Calculated properties

[rev-vdW-DF2] TiSi2(131) (C54 structure) with mixed Si/Ti termination and subsurface interstitial B, a < b < c, areal density 1.4 B nm⁻², lowest-energy site between 2.15 and 4.3 Å deep: height of B relative to the top atomic plane of the clean surface = -3.14 angstrom, d_min(B–Si) = 2.00 angstrom, d_min(B–Ti) = 2.43 angstrom, Bader charge on B = -1.94 e
[ωB97M-V//r²SCAN+rVV10] F-terminated β-Ga2O3(010) (11.6 F/nm²), reaction Ga(tfac)2* + F* + Htfac(g) → Ga(tfac)3* + HF(g) (tfac = trifluoroacetylacetonate) at a top Ga atom (originally bonded to 3 F and 2 O), simulation cell with a 1.37 nm² cross-section parallel to the surface (remark: not checked against measurements; a state may be metastable; crowded by its periodic images; the surface is metastable, as it has a lower form): ΔE_uptake of the ligand = 0.53 eV
[r²SCAN molecular dynamics] OCH3-bearing α-cristobalite SiO2(101), 4.9 per nm², recoil ejection of O from the surface, PKA: O with 2 O–Si bonds to the surface, depth from topmost atom: 3.31 Å, E_PKA = 12.02 eV, direction: outward normal, cell: 1.63 nm², temperature: 0 K, one trajectory: m(O) within the atomic spheres at t = 75.94 fs = 1.53 Bohr magnetons, m(O) within the atomic spheres at t = 96.94 fs = 1.55 Bohr magnetons, m(O) within the atomic spheres at t = 119.44 fs = 1.56 Bohr magnetons, m(O) within the atomic spheres at t = 140.44 fs = 1.56 Bohr magnetons
[HSE06 on r²SCAN geometries] amorphous GaZnO_x (Ga/Zn = 1/1), O atom (bonded to 1 Ga and 2 Zn; 3.38 Å from the defect) at an O vacancy (charge +2; the missing O was bonded to 2 Ga and 2 Zn; nearest metals Ga at 2.2 Å, Zn at 2.4 Å, Zn at 2.5 Å, Ga at 2.6 Å and Ga at 3.2 Å) (remark: such values missed their lab check; a learned potential made the glass): ¹⁷O quadrupolar coupling constant C_Q = 4.19 MHz
[ωB97M-V/C-PCM//B3LYP-D4] aqueous cleavage of the Si-N bond of Si(OSiH3)2(NH2)-NHSiH3 (a cluster model of silicon oxynitride) by HO2⁻ (keeping its O-O bond), 1 M etchant, 3 more waters treated explicitly, associative channel (remark: this method missed its lab check; probably overstates the barrier, as another protonated group would leave first; ωB97M-V's Si-N barriers are far below those from measured etch rates): Gibbs energy of activation at 25 °C taken as the largest increase from the reactants or any preceding minimum on or off the reaction path = 41.1 kJ/mol, log10 of the pseudo-first-order Eyring rate constant per bond in s⁻¹ at 25 °C and 1 mol/L etchant = 5.6
[r²SCAN+rVV10 on rev-vdW-DF2 geometries] β-Si3N4(0001) with surface densities of 6.0 nm⁻² for OH and 6.0 nm⁻² for NH, ordered monolayer of the silanetriol C7H10O3Si (O-H* + R-Si(OH)3 → O-Si(OH)2R* + H2O, R = benzyl), 2 × 10¹⁴ molecules/cm², 1 per cell (remark: not checked against measurements; the silanes aren't cross-linked; the uncoated surface has a lower, rebuilt form): average reaction energy per adsorbate (uncoated surface and gas as reference, negative = favourable) = -0.97 eV
[r²SCAN+rVV10] CuCl in its bulk form in F-43m, etch reaction CuCl(s) + H2(g) → CuH(g) + HCl(g): energy change of the overall reaction per etched atom = 3.69 eV
[PBEsol on r²SCAN geometries] NbSi2 in P6222, vacancy-mediated migration of titanium, replacing niobium, with a niobium-site vacancy as its partner (remark: the same calculation in r2SCAN missed its lab check; an upper bound): Q at fixed vacancy concentration = 4.76 eV
[DFT-r2SCAN] amorphous In-Ga oxide (In:Ga = 3:1), In atom (bonded to 4 O; to 5 O without the defect; 2.17 Å from the defect) at an O vacancy with one H 2.3 Å away (charge -1; as H on metal; the missing O was bonded to 4 In; the metals nearest to the vacant site are Ga at 1.6 Å, In at 2.2 Å, In at 2.3 Å, In at 2.6 Å and In at 3.7 Å) (remark: such values missed their lab check, which had only other elements; a learned potential made the glass; it may ionize in a larger cell; metals trap two of the electrons, and in HSE06 such forms are almost never as stable as charge +1): indium-115 quadrupolar coupling C_Q = 327 MHz, EFG asymmetry parameter η = 0.24
[DFT-r2SCAN] 2H-AlN, Ge(Al)–S(N), charge state 0: ⟨q_Bader⟩ over 3 N atoms at 2.3 Å from the defect centre = -2.17 e, ⟨q_Bader⟩ over 4 Al atoms at 3.0 Å from the defect centre = 2.40 e, ⟨q_Bader⟩ over 2 Al atoms at 3.4 Å from the defect centre = 2.41 e, ⟨q_Bader⟩ over 2 Al atoms at 3.5 Å from the defect centre = 2.41 e, ⟨q_Bader⟩ over 3 N atoms at 4.1 Å from the defect centre = -2.40 e, N Bader charge (one atom, 4.4 Å from the defect center) = -2.41 e
[DFT-PBEsol] polar orthorhombic (Pca21) Hf0.5Zr0.5O2 with Ti on 12.5% of the cation sites, (001) film at -2% biaxial strain, one quasi-random Hf14Zr14Ti4O64 cell, uniform polarization reversal with oxygen crossing the cation planes, through Pbcm (remark: the same calculation in r2SCAN+rVV10 missed its lab check; real films switch at far lower fields): intrinsic coercive field from the maximum slope of the switching path, forward = 13.7 MV/cm, Ec (intrinsic, max. path slope, backward) = 13.7 MV/cm
[RPBE on rescaled rev-vdW-DF2 geometries] Cl penetration into NiAl(110) (Al/Ni termination), θ = 1.4 Cl atoms nm⁻², penetration from the preferred surface site to the preferred site 2.15–4.3 Å deep (remark: not checked against measurements; the saddle leads to a state with a displaced host atom): overall ΔE‡ (no ZPE correction) = 6.71 eV
[PBE0-D3(BJ) on r²SCAN+rVV10 geometries] silicon-rich hydrogenated amorphous silicon nitride (SiN:H) with 13% H (modelled as Si52N56H16), one He atom, at one cell's lowest site, centred 2.74 Å from the nearest atom of the undisturbed glass, closest contact He to H 2.75 Å (remark: not checked against measurements; the glass is a bond-switching model): incorporation energy E_inc (free-gas reference, negative means bound) = -0.05 eV
[DFT-r2SCAN] amorphous InGaO_x (In/Ga = 2/1), 12 non-hydroxyl O atoms (those within 4 Å of the defect) at interstitial H (charge -1; as a hydroxyl; nearest metals Ga at 2.4 Å, In at 2.5 Å, In at 2.6 Å, In at 2.6 Å and In at 2.9 Å) (remark: not checked against measurements; a learned potential made the glass; it may ionize in a larger cell; metals trap two of the electrons, and in HSE06 such forms are almost never as stable as charge +1; without the cell's charged background, about 0.2 eV higher per unit of positive charge): mean initial-state chemical shift in O 1s binding energy with respect to the same sites in the defect-free host = 0.03 eV
[LC-ωPBE-D3(BJ)/SMD//B3LYP-D4 with no outer waters] binding of CH2N5⁻ to [Pt(CH3N5)(OH)(H2O)2]⁺ in water to form [Pt(CH2N5)2(H2O)2] and H2O, ligand, in any protonation state: 5-aminotetrazolate (remark: the same calculation in ωB97M-V/SMD missed its lab check; the method's mean absolute error on like measurements is 10.4 log units): log10 of the stability constant at 25 °C = 13.7
[DD-PBE0 on HSE06 geometries] cubic diamond (C), W(C) center, charge 0, spin 1, about Td symmetry, nucleus: C with 4 C at 1.54 Å, 3.57 Å from the atom with the most spin, mean of 6 alike: ¹³C isotropic hyperfine parameter a_iso = 0.00 MHz, anisotropic ¹³C HFC A_aniso (A∥ = A_iso + 2A_aniso) = 0.43 MHz, Voronoi atomic spin population ρ = 0.000 electrons
[ωB97M-V/SMD//B3LYP-D4] first transition state in the aqueous cleavage of the Si-Si bond of SiH(OSiH3)2-SiH3 (a cluster model of silicon's native oxide) by water (helped by H3PO4), 3 further explicit waters, etchant at 1 mol/L, associative path; at this point: Si-O forms and H transfer: Si-Si WBO (bond to leaving group) = 0.92, q_IAO(central Si) = 1.20 e, IAO charge on the leaving Si = 0.31 e, Si-O WBO (bond being formed) = 0.41
[DFT-r2SCAN] Ru substituting for Ni at the coincidence interface of NiAl(110) with Ru(0001), most stable site, one solute atom per 0.93 nm², matched at 8:15 surface cells, rotated by 30°, Ru strained by -0.2% and -2.2% (remark: an idealized interface, with no sites tried inside the Ru): distance between the ruthenium solute and its closest aluminum neighbor = 2.50 angstrom, distance between the ruthenium solute and its closest nickel neighbor = 2.86 angstrom, Bader charge of solute Ru = -3.16 e, Voronoi polyhedral volume of the Ru solute atom = 12.2 Å3
[DFT-r2SCAN] amorphous GaZnO_x (Ga/Zn = 1/2), O atom (neighbours Ga at 1.86 Å (which has 4 O), Ga at 1.90 Å (5 O), Zn at 1.96 Å (4 O); 3.1 Å from the defect) at an O vacancy holding two H (charge 0; as two H on metals; the missing O was bonded to 4 Zn; nearest metals Zn at 1.6 Å, Zn at 1.8 Å, Zn at 2.3 Å, Zn at 2.6 Å and Zn at 3.4 Å) (remark: not checked against measurements; a learned potential made the glass; with the core hole its sign may differ): O 1s XPS binding energy shift (initial-state approximation) referenced to the mean of all O sites in the defect-free film = -0.54 eV, defect-induced initial-state shift in the O 1s binding energy of the same atom = -0.56 eV
[PBEsol ΔSCF on r²SCAN+rVV10 geometries] hydroxylated wurtzite ZnO(0001) (5.6 bridging OH/nm²), surface Zn atom (bonded to 4 O; 1.3 Å below the adsorbate-free surface's top heavy atom) beside intact adsorbed SiH4, adsorption density 0.92 nm⁻² (remark: its lab check passed, but had no case like this; the slab has an unscreened polarization field; the slab's own field lowers the top's lines by roughly 0.2 eV against the substrate's; at best metastable, as a reacted form is lower; a bond of the surface opens): ΔBE(Zn 2p3/2) vs. the substrate peak = 0.35 eV
[r²SCAN ΔSCF on r²SCAN+rVV10 geometries] bare NiSi(010), in the setting Pnma, whose b is the shortest axis, surface Ni atom (bonded to H and 4 Si, and to Si of the adsorbate; 0.1 Å above the adsorbate-free surface's top heavy atom) beside intact adsorbed SiH2(NHtBu)2, coverage 0.44 per nm² (remark: its lab check passed, but had no case like this; the thin slab distorts; the surface is metastable, as it has a lower form; its calibration, in a metal, may not carry over): Ni 2p3/2 core-level binding energy (CLBE, Fermi-level reference, aligned to one measured peak) = 853.50 eV
[r²SCAN molecular dynamics] bare tetragonal SrTiO3(001), TiO2-ended, recoil ejection of Sr from the surface, PKA: Sr with 12 Sr–O bonds to the surface, depth from topmost atom: 1.85 Å, E_PKA = 21.69 eV, direction: outward normal, cell: 1.21 nm², temperature: 0 K, one trajectory: Sr kinetic energy perpendicular to the surface at 7.85 fs = 20.73 eV, Sr kinetic energy perpendicular to the surface at 16.09 fs = 17.45 eV, Sr kinetic energy perpendicular to the surface at 23.66 fs = 14.28 eV, Sr kinetic energy perpendicular to the surface at 33.55 fs = 13.07 eV, Sr kinetic energy perpendicular to the surface at 41.9 fs = 13.48 eV, Sr kinetic energy perpendicular to the surface at 51.72 fs = 13.97 eV
[HSE06 on r²SCAN geometries] amorphous Ga-Zn oxide (Ga:Zn = 1:5), O atom (neighbours Ga at 1.88 Å (which has 4 O), Ga at 1.93 Å (3 O), Zn at 2.07 Å (4 O), Zn at 2.09 Å (4 O); 3.27 Å from the defect) at an O vacancy holding one H (charge 0; as H on metal; the missing O was bonded to 1 Ga and 2 Zn; nearest metals Ga at 1.8 Å, Zn at 1.9 Å, Zn at 1.9 Å, Zn at 3.2 Å and Zn at 3.3 Å) (remark: not checked against measurements; a learned potential made the glass; it may ionize in a larger cell; this form is never the stable one in HSE06): ¹⁷O a_iso = -105 MHz, ¹⁷O hyperfine coupling Axx (smallest-magnitude principal value) = -94.0 MHz, intermediate-magnitude ¹⁷O A-tensor principal component = -95.0 MHz, principal value of A(¹⁷O) with the largest magnitude = -125 MHz
[RPBE] H diffusion along the coincidence interface of Cu(111) with Si-terminated 3C-SiC(111), matched at 13:9 surface cells, rotated by 13.9°, SiC strained by -1.4% and -1.4% (remark: the same calculation in r2SCAN missed its lab check; an idealized interface): energy penalty for substitutional occupancy by H relative to its most stable state there = 0.33 eV, energy of interstitial H above the most favourable H configuration there = 0.00 eV